{"formula": "reaction Si3H8* → SiH3SiH2* + SiH3* on Si-terminated NiSi2(111) precovered with 5.2 CH2CHCH2 per nm²", "case": "supercell area of 1.15 nm²", "xc": "RPBE//rev-vdW-DF2", "remark": "the surface itself rearranges; the layer has a lower arrangement that the search missed; the search may have missed a lower arrangement of the layer; no saddle, and the path may rise further; the reactant is unbound in this method, so this means little", "peak energy of the proposed reaction pathway with respect to the adsorbed reactant [eV]": 3.14}
{"formula": "splitting of Mo(PF3)4* into Mo(PF3)3* and PF3* on the Mo5Si3(110) surface with silicon as the outermost layer", "xc": "optB88-vdW//rev-vdW-DF2", "remark": "the same calculation in rev-vdW-DF2 missed its lab check; no saddle was found on the path", "peak energy of the proposed reaction pathway with respect to the adsorbed reactant [eV]": 0.85}